Formula	Symmetry	Case	Theory	Remark	Surface energy [J/m²]
CrCS	Pmn21, No. 31	(100) slab, d_slab = 5.8 Å	DFT-LDA	doubtful: the cells may differ in a second way, such as a distortion that only some of them made, so their differences needn't come from the stated change	0.95